Simulation summary

Within GGA-PBEsol, HfO2 in the monoclinic P21/c phase with cation-site fractions of 12.5% La and 6.25% Ce and a compensating O-site vacancy fraction of 3.12% (zero external stress, random alloy modelled by one Hf26La4Ce2O62 SQS) (remark: not checked against measurements) is found to have a one third of the trace of the optical dielectric tensor of 5.08.
Within DD-r2SCAN, Cr_Si in α-quartz SiO2 (P3_221, #154) (net spin moment: 1 μB for charge +1, 2 μB for charge 0) (remark: such values missed their lab check) is found to have a classical (Franck-Condon) emission energy for radiative electron capture at charge +1 of 7.00 eV, a vertical optical transition energy for electron ionization at q = 0 of 9.54 eV, a vertical photoluminescence energy for hole capture at charge 0 of 1.04 eV and a vertical optical transition energy for hole ionization at q = +1 of 3.58 eV.
Within HSE, substitutional N at the O site in a-InGaZnO with In:Ga:Zn = 1:4:1 (3-fold O site, pre-defect distances 1.81/1.87 Å to Ga and 1.94 Å to Zn) (remark: a learned potential made the glass; not checked against measurements, and a related check on crystals missed; the RPA puts such levels lower in energy; one site in one model) is found to have a (-/+) defect level below the bottom of the conduction band of 1.14 eV.
Within RPBE, the bcc Ta Σ3[1-10](22-1)/(001) ATGB (remark: the same calculation in r2SCAN missed its lab check) is found to have a specific grain boundary energy of 0.848 J m-2.
Within transition-state theory on HSE06-D3(BJ)//r2SCAN+rVV10, the reaction [C2H3O2]* + Hf(MeCp)2Me2 → Me* + [C2H3O2]Hf(MeCp)2Me (Hf(MeCp)2Me2 = dimethylbis(methylcyclopentadienyl)hafnium) at a full inhibitor layer of acetic acid (bound by AcOH + NH2* → C2H3O2* + NH3; 4.3 per nm²), less one molecule per cell, on amorphous Si3N4 with surface densities of 4.3 NH2 and 4.3 NH per nm² (1.16 nm² periodic slab, gas held at 10 Pa) (remark: not checked against measurements; its edge-sharing tetrahedra may be unusually reactive; one patch of a glass that a learned potential made; the slab has a lower form; with estimated vibrations) is found to have an Arrhenius activation energy of the gaseous product's desorption step, 250 °C of 0.81 eV and a log10 of the first-order rate constant for desorption of the gaseous product in s⁻¹ at 250 °C of 11.5.
The etch step (*Si)GeHCl2 + HF(g) + H2O(g) → *SiH + GeHCl2F(g) + H2O(g) (HF breaking the last Ge-Si back bond, with H2O as the proton's relay) on Si(111) surface with each topmost Si atom bonded to one H atom (A_cell = 1.15 nm²) was studied in r2SCAN+rVV10 (remark: its k-points omit Γ, so the gap may be too wide), where its lowest unoccupied energy level of the slab relative to vacuum after the reaction step and removal of any gaseous product equals -3.62 eV.
Within ωB97M-V//r2SCAN+rVV10, XeF2/fluorinated w-ZnO(10-10) (11.9 F nm⁻²) (adsorbed as the whole molecule, 0.75 per square nanometre) (remark: not checked against measurements; the surface is metastable, as it has a lower form; at best metastable, as a reacted form is lower in r2SCAN+rVV10) is found to have an electronic adsorption energy ΔE_ads, exothermic negative of -0.77 eV.
Within PBE0-D3(BJ)//ωB97X-D3(BJ), I atom loss from gaseous CuI2 to form CuI (remark: not checked against measurements; the double hybrid and the other functionals disagree) is found to have a dissociation energy at 0 K of 1.91 eV.